V6PdPt (space group P-4m2), 2 + 2 superlattice
functional: r²SCAN
volume: 13.7 Å³ per atom

monoclinic GaBiSe (space group C2/m, #12)
functional: rev-vdW-DF2
volume: 28.7 Å³ per atom

monoclinic LiMgIr$_{4}$Sn$_{4}$ (space group P2$_{1}$/m, #11), superlattice, 2/2 stacking
functional: MACE-MPA-0 (machine-learned potential)
volume: 18.8 Å³ per atom

hexagonal WNbSe$_{2}$S$_{2}$ (space group P$\bar{6}$m2, #187), superlattice, 2/2 stacking
functional: r2SCAN+D3(BJ)
volume: 19.9 Å³ per atom